r2SCAN gives Ti at the Σ5 (210)[001] symmetric tilt grain boundary in fcc Rh (substituting for Rh 1.8 Å from the boundary plane, one solute atom per 0.81 nm²) (remark: this method missed its lab check) an E_seg vs. substitutional solute in bulk Rh (E_seg < 0: segregation favored) of -0.01 eV.